{"formula": "La,Al-codoped t-ZrO2 (P42/nmc) with 3.12% La and 3.12% Al on the cation sublattice and 1.56% of O sites vacant for charge compensation", "case": "stress-free, one quasi-random Zr30LaAlO63 cell", "xc": "HSE06 hybrid DFT", "remark": "the same calculation in r2SCAN+rVV10 missed its lab check; the tetragonal cell is distorted, and is tetragonal only on average", "mean static relative permittivity at constant strain": 38.6, "minimum principal value of the static relative permittivity tensor at fixed strain": 20.1, "intermediate principal static κ at fixed strain": 41.3, "highest principal static k value at fixed strain": 54.4}
{"formula": "rutile TiO2 with 1 Ca for Ti and 2 interstitial H in 8 formula units", "case": "lowest arrangement found, stress-free, space group Cm, the ideal rutile cell's axes a ≤ b, single domain at 0 K and fixed strain", "xc": "r2SCAN+rVV10 with PBEsol's Born charges and ε∞", "remark": "this method missed its lab check; undoped rutile TiO2 comes out much too soft", "average static permittivity ⟨ε_s⟩": 58.6, "static ε_r (E ∥ a)": 57.4, "total (electronic + ionic) dielectric constant along b": 71.5, "c-axis static dielectric constant": 47.0}
{"formula": "polar orthorhombic (Pca21) HfO2 with Gd on 6.25% of the cation sites and compensating vacancies on 1.56% of the O sites", "case": "(001) film at -1% biaxial strain, one quasi-random Hf30Gd2O63 cell", "xc": "r2SCAN meta-GGA", "remark": "not checked against measurements", "mean static relative permittivity at constant strain": 21.1, "κ along the surface normal of the film (static, fixed strain)": 22.4, "average high-frequency dielectric constant ε_∞": 4.67, "static dielectric tensor component ε_11 at fixed strain, with 1 along the long axis a": 18.6, "static dielectric constant along b at fixed strain": 22.1, "static k value along the polar c axis at fixed strain": 22.4}
{"formula": "thulium-doped tetragonal Hf0.5Zr0.5O2 (space group P42/nmc) with Tm on 18.8% of its cation sites and compensating vacancies on 4.69% of its O sites", "case": "stress-free, one quasi-random Hf13Zr13Tm6O61 cell", "xc": "HSE06 hybrid DFT", "remark": "the same calculation in r2SCAN+rVV10 missed its lab check; the tetragonal cell is distorted, and is tetragonal only on average; nearer to cubic than to tetragonal", "mean static relative permittivity at constant strain": 33.9, "minimum principal value of the static relative permittivity tensor at fixed strain": 27.6, "intermediate principal static κ at fixed strain": 32.1, "highest principal static k value at fixed strain": 41.8}
{"formula": "Sc,Ta-codoped polar orthorhombic Hf0.5Zr0.5O2 (Pca2₁) with 12.5% Sc and 12.5% Ta on the cation sites", "case": "stress-free, one quasi-random Hf12Zr12Sc4Ta4O64 cell", "xc": "HSE06 hybrid DFT", "mean static relative permittivity at constant strain": 23.5, "static dielectric tensor component ε_11 at fixed strain, with 1 along the long axis a": 20.4, "static dielectric constant along b at fixed strain": 25.5, "static k value along the polar c axis at fixed strain": 24.6}
{"formula": "polar orthorhombic (Pca21) HfO2 with Al on 12.5% of the cation sites and compensating vacancies on 3.12% of the O sites", "case": "(111) film at 0% biaxial strain, one quasi-random Hf28Al4O62 cell", "xc": "DFT-LDA", "remark": "not checked against measurements; a more distorted form of the stress-free polar phase is lower", "mean static relative permittivity at constant strain": 22.1, "κ along the surface normal of the film (static, fixed strain)": 23.8, "average high-frequency dielectric constant ε_∞": 4.91, "static dielectric tensor component ε_11 at fixed strain, with 1 along the long axis a": 18.4, "static dielectric constant along b at fixed strain": 23.1, "static k value along the polar c axis at fixed strain": 24.9}
{"formula": "HfO2:(Al,F) in the polar Pca2₁ phase, 3.12% cation-site Al and 1.56% anion-site F", "case": "stress-free, one quasi-random Hf31AlO63F cell", "xc": "HSE06 hybrid DFT", "mean static relative permittivity at constant strain": 20.9, "static dielectric tensor component ε_11 at fixed strain, with 1 along the long axis a": 18.1, "static dielectric constant along b at fixed strain": 22.6, "static k value along the polar c axis at fixed strain": 22.0}
{"formula": "P21/c ZrO2 co-doped with 3.12% Y on the cation sublattice and 1.56% F on the anion sublattice", "case": "stress-free, one quasi-random Zr31YO63F cell", "xc": "HSE06 hybrid DFT", "mean static relative permittivity at constant strain": 19.1, "minimum principal value of the static relative permittivity tensor at fixed strain": 16.1, "intermediate principal static κ at fixed strain": 19.8, "highest principal static k value at fixed strain": 21.3}
{"formula": "Ti-doped m-HfO2 (P21/c), 6.25 cat% Ti", "case": "clamped to the polar phase's (001) plane at +1% biaxial strain, in its own lowest orientation, one quasi-random Hf30Ti2O64 cell", "xc": "r2SCAN+rVV10", "remark": "not checked against measurements", "mean static relative permittivity at constant strain": 19.2, "static ε^S_33 in the film frame, long axis along the normal and twofold axis in the plane": 15.7, "average high-frequency dielectric constant ε_∞": 4.74, "minimum principal value of the static relative permittivity tensor at fixed strain": 15.2, "intermediate principal static κ at fixed strain": 21.0, "highest principal static k value at fixed strain": 21.6}
{"formula": "vacancy-compensated Ni-doped HfO2 (monoclinic, P21/c) with 3.12% Ni on cation sites and 1.56% vacancies on O sites", "case": "stress-free, one quasi-random Hf31NiO63 cell", "xc": "r2SCAN meta-GGA", "mean static relative permittivity at constant strain": 17.7, "minimum principal value of the static relative permittivity tensor at fixed strain": 14.5, "intermediate principal static κ at fixed strain": 19.0, "highest principal static k value at fixed strain": 19.6}
{"formula": "vacancy-compensated Gd-doped ZrO2 (monoclinic, P21/c) with 6.25% Gd on cation sites and 1.56% vacancies on O sites", "case": "clamped to the polar phase's (001) plane at +2% biaxial strain, in its own lowest orientation, one quasi-random Zr30Gd2O63 cell", "xc": "DFT-LDA", "remark": "not checked against measurements", "mean static relative permittivity at constant strain": 19.0, "static permittivity normal to the film at fixed strain, with its long axis in the film's plane and its twofold axis in the film's plane": 21.4, "average high-frequency dielectric constant ε_∞": 5.18, "minimum principal value of the static relative permittivity tensor at fixed strain": 16.4, "intermediate principal static κ at fixed strain": 19.3, "highest principal static k value at fixed strain": 21.4}
{"formula": "polar o-phase of ZrO2 (space group Pca2_1) doped with Ta at 12.5% of cation sites and charge-balanced by vacancies on 3.12% of cation sites", "case": "stress-free, one quasi-random Zr27Ta4O64 cell", "xc": "DFT (PBEsol)", "mean static relative permittivity at constant strain": 27.7, "static dielectric tensor component ε_11 at fixed strain, with 1 along the long axis a": 23.6, "static dielectric constant along b at fixed strain": 30.0, "static k value along the polar c axis at fixed strain": 29.4}
{"formula": "monoclinic (P21/c) ZrO2 with Al on 12.5% of the cation sites and W on 6.25% of the cation sites", "case": "stress-free, one quasi-random Zr26Al4W2O64 cell", "xc": "DFT (PBEsol)", "mean static relative permittivity at constant strain": 21.5, "minimum principal value of the static relative permittivity tensor at fixed strain": 16.9, "intermediate principal static κ at fixed strain": 21.5, "highest principal static k value at fixed strain": 26.2}
{"formula": "orthorhombic Pca2_1 Hf0.5Zr0.5O2 doped with Sn on 6.25% of the cation sites, with uncompensated vacancies on 3.12% of the O sites", "case": "stress-free, one quasi-random Hf15Zr15Sn2O62 cell", "xc": "r2SCAN meta-GGA", "remark": "not checked against measurements", "mean static relative permittivity at constant strain": 24.6, "average high-frequency dielectric constant ε_∞": 5.04, "static dielectric tensor component ε_11 at fixed strain, with 1 along the long axis a": 21.7, "static dielectric constant along b at fixed strain": 26.0, "static k value along the polar c axis at fixed strain": 26.0}
{"formula": "perovskite SrTiO3 with 1 La for Sr and 1 Al for Ti in 4 formula units", "case": "lowest arrangement found, (111) film at +2% biaxial strain, space group P1, pseudocubic axes a ≤ b ≤ c, single domain at 0 K and fixed strain", "xc": "r2SCAN+rVV10 with PBEsol's Born charges and ε∞", "remark": "this method missed its lab check; functionals disagree on how polar it is; for one orientation of the dopants; the cell is polar, so this may be a frozen ferroelectric's response; omits the quantum motion that keeps real SrTiO3 non-polar", "average static permittivity ⟨ε_s⟩": 121, "static relative permittivity along the film normal": 94.9, "static ε_r (E ∥ a)": 146, "total (electronic + ionic) dielectric constant along b": 124, "c-axis static dielectric constant": 92.9}
{"formula": "monoclinic (P21/c) ZrO2 with Al on 12.5% of the cation sites and F on 6.25% of the anion sites", "case": "stress-free, one quasi-random Zr28Al4O60F4 cell", "xc": "r2SCAN+rVV10", "mean static relative permittivity at constant strain": 18.7, "minimum principal value of the static relative permittivity tensor at fixed strain": 15.6, "intermediate principal static κ at fixed strain": 19.3, "highest principal static k value at fixed strain": 21.1}
{"formula": "TiO2 (rutile)", "case": "(101) film at +3% biaxial strain, space group P1, the ideal rutile cell's axes, single domain at 0 K and fixed strain", "xc": "r2SCAN+rVV10 with PBEsol's Born charges and ε∞", "remark": "this method missed its lab check; undoped rutile TiO2 comes out much too soft", "average static permittivity ⟨ε_s⟩": 195, "static relative permittivity along the film normal": 178, "static ε_r (E ∥ a)": 144, "total (electronic + ionic) dielectric constant along b": 141, "c-axis static dielectric constant": 299}
{"formula": "perovskite superlattice with SrTiO3 and CaTiO3 layered parallel to the (111) plane", "case": "2 and 2 cation planes in turn, stress-free, space group P1, pseudocubic axes a ≤ b ≤ c, single domain at 0 K and fixed strain", "xc": "DFT (PBEsol)", "remark": "the same calculation in r2SCAN+rVV10 missed its lab check; a very soft mode makes the permittivity uncertain normal to the layers; functionals disagree over twofold along one direction; functionals disagree on whether it's polar; the cell is polar, so this may be a frozen ferroelectric's response; omits the quantum motion that keeps real SrTiO3 non-polar", "average static permittivity ⟨ε_s⟩": 760, "zero-frequency relative permittivity along the layer normal": 650, "static ε_r (E ∥ a)": 1390, "total (electronic + ionic) dielectric constant along b": 454, "c-axis static dielectric constant": 424}
{"formula": "monoclinic (P21/c) HfO2 with La on 3.12% of the cation sites, Al on 3.12% of the cation sites and compensating vacancies on 1.56% of the O sites", "case": "stress-free, one quasi-random Hf30LaAlO63 cell", "xc": "HSE06 hybrid DFT", "mean static relative permittivity at constant strain": 17.9, "minimum principal value of the static relative permittivity tensor at fixed strain": 15.4, "intermediate principal static κ at fixed strain": 18.9, "highest principal static k value at fixed strain": 19.5}
{"formula": "titanium-doped tetragonal-phase Hf0.5Zr0.5O2 (P42/nmc), doping level 9.38% of cation sites", "case": "stress-free, one quasi-random Zr15Hf14Ti3O64 cell", "xc": "HSE06 hybrid DFT", "remark": "the same calculation in r2SCAN+rVV10 missed its lab check; the tetragonal cell is distorted, and is tetragonal only on average", "mean static relative permittivity at constant strain": 52.7, "minimum principal value of the static relative permittivity tensor at fixed strain": 18.3, "intermediate principal static κ at fixed strain": 31.0, "highest principal static k value at fixed strain": 108.9}
{"formula": "polar orthorhombic (Pca21) ZrO2 with Al on 6.25% of the cation sites and compensating vacancies on 1.56% of the O sites", "case": "(111) film at -1% biaxial strain, one quasi-random Zr30Al2O63 cell", "xc": "r2SCAN meta-GGA", "remark": "not checked against measurements; the polar phase is strongly distorted", "mean static relative permittivity at constant strain": 33.3, "κ along the surface normal of the film (static, fixed strain)": 34.0, "average high-frequency dielectric constant ε_∞": 4.91, "static dielectric tensor component ε_11 at fixed strain, with 1 along the long axis a": 20.9, "static dielectric constant along b at fixed strain": 29.9, "static k value along the polar c axis at fixed strain": 49.0}
{"formula": "vacancy-compensated Be-doped ZrO2 (monoclinic, P21/c) with 3.12% Be on cation sites and 1.56% vacancies on O sites", "case": "clamped to the polar phase's (111) plane at +2% biaxial strain, in its own lowest orientation, one quasi-random Zr31BeO63 cell", "xc": "DFT-LDA", "remark": "not checked against measurements", "mean static relative permittivity at constant strain": 20.7, "static ε^S_33 in the film frame, long axis at ~55° and twofold axis at ~55° to the film normal, normal within the obtuse monoclinic angle": 20.7, "average high-frequency dielectric constant ε_∞": 5.38, "minimum principal value of the static relative permittivity tensor at fixed strain": 18.1, "intermediate principal static κ at fixed strain": 21.6, "highest principal static k value at fixed strain": 22.3}
{"formula": "polar orthorhombic (Pca21) ZrO2 with Se on 1.56% of the anion sites", "case": "stress-free, Zr32O63Se cell", "xc": "DFT-LDA", "mean static relative permittivity at constant strain": 25.2, "static dielectric tensor component ε_11 at fixed strain, with 1 along the long axis a": 22.0, "static dielectric constant along b at fixed strain": 27.6, "static k value along the polar c axis at fixed strain": 25.9}
{"formula": "P21/c-phase HfO2 with 6.25% of cation sites Y, 6.25% of cation sites Sc and 3.12% of O sites vacant to compensate charge", "case": "stress-free, one quasi-random Hf28Y2Sc2O62 cell", "xc": "r2SCAN meta-GGA", "mean static relative permittivity at constant strain": 17.3, "minimum principal value of the static relative permittivity tensor at fixed strain": 14.9, "intermediate principal static κ at fixed strain": 17.7, "highest principal static k value at fixed strain": 19.1}
{"formula": "yttrium-doped monoclinic ZrO2 (P21/c) with a dopant cation fraction of 12.5%, compensating oxygen vacancies at a site fraction of 3.12% and the dopants filling neighboring cation planes one by one along the polar phase's c direction", "case": "stress-free, Zr28Y4O62 cell", "xc": "r2SCAN meta-GGA", "mean static relative permittivity at constant strain": 19.3, "average high-frequency dielectric constant ε_∞": 4.66, "minimum principal value of the static relative permittivity tensor at fixed strain": 16.3, "intermediate principal static κ at fixed strain": 20.0, "highest principal static k value at fixed strain": 21.5}
{"formula": "P42/nmc-phase HfO2 (tetragonal)", "case": "clamped to the polar phase's (101) plane at -1% biaxial strain, in its own lowest orientation", "xc": "DFT-LDA", "remark": "the same calculation in r2SCAN+rVV10 missed its lab check; functionals disagree widely", "mean static relative permittivity at constant strain": 47.3, "static κ normal to the film at fixed strain, fourfold axis about 45° off the film normal": 44.2, "minimum principal value of the static relative permittivity tensor at fixed strain": 18.0, "intermediate principal static κ at fixed strain": 57.3, "highest principal static k value at fixed strain": 66.7}
{"formula": "Y,Ta-codoped polar orthorhombic HfO2 (Pca2₁) with 6.25% Y and 6.25% Ta on the cation sites", "case": "(001) film at 0% biaxial strain, one quasi-random Hf28Y2Ta2O64 cell", "xc": "r2SCAN+rVV10", "remark": "not checked against measurements", "mean static relative permittivity at constant strain": 21.6, "κ along the surface normal of the film (static, fixed strain)": 22.0, "average high-frequency dielectric constant ε_∞": 4.76, "static dielectric tensor component ε_11 at fixed strain, with 1 along the long axis a": 19.3, "static dielectric constant along b at fixed strain": 23.7, "static k value along the polar c axis at fixed strain": 22.0}
{"formula": "Si-substituted rutile TiO2 (3 Si_Ti per 8-f.u. cell)", "case": "one quasi-random cell, stress-free, space group P-1, the ideal rutile cell's axes a ≤ b, single domain at 0 K and fixed strain", "xc": "r2SCAN+rVV10 with PBEsol's Born charges and ε∞", "remark": "this method missed its lab check; functionals give different space groups; undoped rutile TiO2 comes out much too soft", "average static permittivity ⟨ε_s⟩": 44.8, "static ε_r (E ∥ a)": 47.9, "total (electronic + ionic) dielectric constant along b": 51.5, "c-axis static dielectric constant": 35.2}
{"formula": "a (110) superlattice of rutile TiO2 and SiO2", "case": "3 and 1 cation planes in turn, stress-free, space group Pmma, the ideal rutile cell's axes a ≤ b, single domain at 0 K and fixed strain", "xc": "r2SCAN+rVV10 with PBEsol's Born charges and ε∞", "remark": "this method missed its lab check; functionals give different space groups; undoped rutile TiO2 comes out much too soft", "average static permittivity ⟨ε_s⟩": 99.4, "zero-frequency relative permittivity along the layer normal": 43.4, "static ε_r (E ∥ a)": 56.3, "total (electronic + ionic) dielectric constant along b": 56.3, "c-axis static dielectric constant": 186}
{"formula": "monoclinic ZrO2 (P21/c) with 3.12% of its metal sites occupied by Sn and 1.56% of its O sites empty, the vacancies being uncompensated", "case": "stress-free, one quasi-random Zr31SnO63 cell", "xc": "DFT (PBEsol)", "remark": "not checked against measurements", "mean static relative permittivity at constant strain": 21.5, "average high-frequency dielectric constant ε_∞": 5.45, "minimum principal value of the static relative permittivity tensor at fixed strain": 17.7, "intermediate principal static κ at fixed strain": 22.5, "highest principal static k value at fixed strain": 24.2}
{"formula": "Y,Ti-codoped t-HfO2 (P42/nmc) with 12.5% Y and 6.25% Ti on the cation sublattice and 3.12% of O sites vacant for charge compensation", "case": "stress-free, one quasi-random Hf26Y4Ti2O62 cell", "xc": "DFT-LDA", "remark": "the same calculation in r2SCAN+rVV10 missed its lab check; the tetragonal cell is distorted, and is tetragonal only on average", "mean static relative permittivity at constant strain": 29.0, "minimum principal value of the static relative permittivity tensor at fixed strain": 26.1, "intermediate principal static κ at fixed strain": 30.2, "highest principal static k value at fixed strain": 30.7}
{"formula": "ZrO2 in the monoclinic P21/c phase with Ce on 12.5% of cation sites, the dopants occupying adjacent cation planes in turn, planes perpendicular to the polar-phase b axis", "case": "stress-free, Zr28Ce4O64 cell", "xc": "DFT-LDA", "mean static relative permittivity at constant strain": 21.3, "minimum principal value of the static relative permittivity tensor at fixed strain": 18.0, "intermediate principal static κ at fixed strain": 22.0, "highest principal static k value at fixed strain": 24.0}